DFT results

We ran r2SCAN with HSE06 band edges on S incorporated on the P sublattice (S(P)) in SrSi7P10 (P1) (Wyckoff 1a (0.55, 0.16, 0.91), at the chemical potential limit that most favors the defect) and found that its ΔHf (EF = E_VBM + Eg/2) is 0.46 eV.
When interstitial La in La2Ti2O7 (P21) is calculated with DFT-HSE06, the emission FWHM at 300 K for hole capture in charge state +2 is 0.70 eV.
When Nb incorporated on the W sublattice (Nb(W)) in scheelite strontium tungstate (I41/a) is calculated with DD-RSH-CAM (remark: further charges may be stable), the charge-state transition level (+/0) referenced to the VBM is 2.62 eV, the charge-state transition level (+/0) under the CBM is 5.30 eV, the charge-state transition level (0/-) referenced to the VBM is 2.85 eV and the charge-state transition level (0/-) under the CBM is 5.07 eV.
When the GeAsSe (001) surface (Pnna) (outermost layer 2 Se, subsurface 2 As) is calculated with r2SCAN+rVV10, the specific surface energy is 0.2 J m⁻².